DFT results

Calculations on CoK2I4 (P2_1/m, no. 11) with r2SCAN+U+rVV10 yield an electron effective mass along [001] of 6.6 m_0.
With r2SCAN meta-GGA, we obtain for CsSrVO4 (P21/m) an electron effective mass along the b axis of 3.7 m_0, a me* at 3° from [10−1] of 4.0 m_0 and a me* at 13° from [101] of 6.0 m_0.
With r2SCAN+rVV10, we obtain for Ba3Sb2O (Pbam) an electron effective mass along the b axis of 0.35 m_0, an electron effective mass along [001] of 1.1 m_0 and a me* along a of 1.9 m_0.
Calculations on YAB (YAl3(BO3)4) (R32) with r2SCAN meta-GGA yield an in-plane (ab) electron effective mass of 9.5 m_0 and an electron effective mass along [001] of 1.9 m_0.